{"formula": "gas-phase electron–CHBrI₂ collision process yielding the CHBrI⁺ fragment ion, a neutral I atom and 2 free electrons", "xc": "r2SCAN-D4//ωB97X-D3(BJ)", "Eth (thermochemical, 0 K) [eV]": 9.67}